Computed values

RuNb$_{2}$C (P6$_{3}$/mmc) | DFT-PBEsol | C33: 467.9 GPa | C44: 60.52 GPa | Poisson's ratio (Hill): 0.349 | polycrystalline longitudinal sound velocity: 6.374 km s⁻¹ | polycrystalline transverse sound velocity: 3.066 km s⁻¹ | θ$_{D}$ from elastic constants: 430.6 K
MoTiN (I4$_{1}$md) | DFT-PBEsol | C33: 182.1 GPa | C44: 91.86 GPa | Poisson's ratio (Hill): 0.299 | polycrystalline longitudinal sound velocity: 6.619 km s⁻¹ | polycrystalline transverse sound velocity: 3.542 km s⁻¹ | θ$_{D}$ from elastic constants: 517.0 K